At the HSE06 level, Pb substituting for Ga in La5Ru2Ga (Fmmm) (1 in 4) (remark: doubtful: the cells may differ in a second way, such as a distortion that only some of them made, so their differences needn't come from the stated change) shows an electronic DOS in a window of about ±0.4 eV centered on the Fermi energy of 0.668 states/eV per atom.
According to HSE06, a nickel dopant on a cobalt site (Ni$_{Co}$) in Co$_{3}$GaMg$_{2}$ (R-3m, No. 166) (1 in 12) has an electronic DOS in a window of about ±0.4 eV centered on the Fermi energy of 0.269 states/eV per atom, a DOS spin polarization near E$_{F}$ of -2.37 %, a net spin magnetisation per cell of 18.14 μ_B and a maximum spin magnetic moment on a single atom of 1.879 μ_B.
According to LDA, L12-ordered Au$_{3}$Cu has an electronic DOS in a window of about ±0.4 eV centered on the Fermi energy of 0.258 states/eV per atom.
According to r²SCAN, a lead dopant on an aluminum site (Pb$_{Al}$) in AlNb$_{2}$Ru$_{4}$Ti (R-3m, No. 166) (1 in 4) has an electronic DOS in a window of about ±0.4 eV centered on the Fermi energy of 0.703 states/eV per atom.
According to HSEsol, Ge$_{4}$Nb$_{4}$PdPt$_{3}$ (Pm, No. 6) has an electronic DOS in a window of about ±0.4 eV centered on the Fermi energy of 0.410 states/eV per atom and an E$_{mix}$ (ref. NbPtGe and NbPdGe, both Pnma) of -3.819 meV/atom.
At the HSE06 level, a neutral silver antisite on the indium site (Ag$_{In}$) in AgIn$_{2}$Mg$_{9}$ (P4/mmm, No. 123) (48-atom cell) shows an electronic DOS in a window of about ±0.4 eV centered on the Fermi energy of 0.364 states/eV per atom.
According to HSE06, ZrTi5NbN7 (Cm) has an electronic DOS in a window of about ±0.4 eV centered on the Fermi energy of 0.327 states/eV per atom.
At the PBEsol level, a neutral gallium vacancy (V$_{Ga}$) in BaGa (P6$_{3}$/mmc, No. 194) (24-atom cell) (remark: doubtful) shows an electronic DOS in a window of about ±0.4 eV centered on the Fermi energy of 0.856 states/eV per atom.
At the r²SCAN level, a neutral magnesium antisite on the gallium site (Mg$_{Ga}$) (site 2 of 2) in Ag$_{5}$Ga$_{6}$Mg (C2/m, No. 12) (36-atom cell) shows an electronic DOS in a window of about ±0.4 eV centered on the Fermi energy of 0.315 states/eV per atom.
At the r²SCAN level, a cadmium dopant on a palladium site (Cd$_{Pd}$) (next to 6 Ag, 4 Pd and 2 Sn) in Ag$_{2}$Pd$_{3}$Sn (C2/m, No. 12) (1 in 18) shows an electronic DOS in a window of about ±0.4 eV centered on the Fermi energy of 0.296 states/eV per atom.
According to HSE06, a tin dopant on an antimony site (Sn$_{Sb}$) (8-fold site) in CaSb$_{2}$Zn$_{2}$ (Amm2, No. 38) (1 in 12) has an electronic DOS in a window of about ±0.4 eV centered on the Fermi energy of 0.172 states/eV per atom.
At the mBEEF level, a neutral titanium vacancy (V$_{Ti}$) (14-fold site) in InOTi$_{3}$ (Cmcm, No. 63) (30-atom cell) shows an electronic DOS in a window of about ±0.4 eV centered on the Fermi energy of 0.691 states/eV per atom.
At the r2SCAN+D3(BJ) level, Mo2Zn9Al3 (P-3m1) shows an electronic DOS in a window of about ±0.4 eV centered on the Fermi energy of 0.261 states/eV per atom.
According to r²SCAN, CuIn$_{2}$Pd$_{5}$SbSn (Pm, No. 6) has an electronic DOS in a window of about ±0.4 eV centered on the Fermi energy of 0.402 states/eV per atom and an E$_{mix}$ (ref. Cu$_{6}$In$_{2}$SnSb and Pd$_{6}$In$_{2}$SnSb, both Pmm2) of -20.55 meV/atom.
According to r2SCAN+SOC, Au substituting for Pd (site 3 of 4) in WPd9Zn2 (P4/mmm) (5.56% Au) has an electronic DOS in a window of about ±0.4 eV centered on the Fermi energy of 0.584 states/eV per atom.
According to LDA (VWN), S$_{5}$SeTaW$_{2}$ (Cm, No. 8) has an electronic DOS in a window of about ±0.4 eV centered on the Fermi energy of 0.381 states/eV per atom.